Computed values

the reaction CH3NHCH2* → CH3NHCH* + H* on Al/Co-terminated CoAl(110) | rev-vdW-DF2 (remark: this method missed its lab check) | forward activation barrier from the adsorbed reactant: 0.23 eV